HSE run on cadmium gold antimonide CdAuSb (P6₃mc, No. 186) (remark: doubtful: it includes the strain energy of another functional's geometry) finished: energy of formation = -0.1 eV per atom
r²SCAN+D3(BJ) run on Ag-Li compound Ag₅Li₃ (P4/mmm, No. 123), +1% biaxial strain in the (110) plane finished: volume = 17 Å³ per atom
HSE run on barium calcium tin oxide BaCaSn₂O₆ (R32, No. 155) finished: computed smallest direct gap = 3.438 eV
SevenNet-l3i5 (machine-learned potential) run on Ag-Cu-Au compound Ag₁₂CuAu (Cmmm, No. 65), -0.5% uniaxial strain along [100] finished: energy relative to the unstrained cell = 0.059 meV/atom, uniaxial stress, positive in tension = -0.208 GPa
MACE-MPA-0 (machine-learned potential) run on lanthanum zirconium oxide La₂ZrO₂ (I4/mmm, No. 139) (remark: doubtful: it relaxed to a cell whose proportions differ from the given one's by over 8%) finished: energy of formation = -1.9 eV per atom
TASK run on tantalum niobium rhenium sulfide TaNbReS₆ (Cm, No. 8) finished: computed band gap = 0.0 eV
MACE-MPA-0 (machine-learned potential) run on ScPt2Zn2 (P4/mmm) (remark: without LO-TO splitting) finished: top optical phonon = 217 cm⁻¹
HSE run on Ag-Zr-Pd compound AgZrPd₂ (P6₃/mmc, No. 194) finished: lowest optical phonon at the zone centre (negative if imaginary) = 37.81 cm⁻¹
LDA (VWN) run on iridium silicide Ir₂Si (I4/mmm, No. 139), on the lattice of Pt2Si finished: density of states within about 0.2 eV of the Fermi level = 0.850 states/eV per atom, mean Fermi velocity = 6.354 10⁵ m/s
MACE-MPA-0 (machine-learned potential) run on hafnium niobium carbide HfNbC₂ (P4/mmm, No. 123) finished: bulk modulus = 301 GPa
r²SCAN run on chalcopyrite AgAlS₂ (I4̄2d, No. 122), +2% biaxial strain in the (100) plane, other dimensions held finished: computed smallest direct gap = 2.388 eV [experimental value: unstrained AgAlS2 (chalcopyrite, I-42d): band gap 3.13 eV]
GGA-PBEsol run on rubidium chromium tin selenide RbCrSnSe₄ (P1, No. 1), P1 order with 67% unlike pairs finished: net moment = 0.4 μB per atom